| formula | system | theory | remark | segregation energy at the most stable site, relative to an interstitial site in bulk Mo (negative = favorable segregation) [eV] |
|---|---|---|---|---|
| hydrogen solute at the Σ3[1-10](111) symmetrical tilt grain boundary in body-centered cubic molybdenum | one impurity atom per 0.69 nm² | DFT-r2SCAN | this method missed its lab check | -0.94 |